DFT results

crystal	space group	system	method	remark	surface energy [J/m2]
Ca3VN3(001) surface	Cmcm, no. 63	7.5 Å slab	PBEsol	-	0.93
Fe3Al(100) surface	I4/mmm, no. 139	4.0 Å slab	HISS	doubtful: it includes the strain energy of another functional's geometry	1.82
BeZnSn2As4(100) surface	I-4, no. 82	11.4 Å slab	r2SCAN	-	0.85
Hf2PdCu2(100) surface	P4/mbm, no. 127	13.6 Å slab	vdW-DF-C09	doubtful: it includes the strain energy of another functional's geometry	2.36
Ag5Cu3(100) surface	C2/m, no. 12	4.5 Å slab	LDA	doubtful: it includes the strain energy of another functional's geometry	1.71
Cu3Al4	R-3m	(11-20) surface, 4.2 Å film	PBEsol	-	1.40
Ca2Bi3	C2/m	(110) surface, 12.0 Å film	PET-OMat-S (machine-learned potential)	-	0.36
La2Ta2O5Se2(101) surface	I4/mmm, no. 139	12.0 Å slab	PBEsol	-	0.90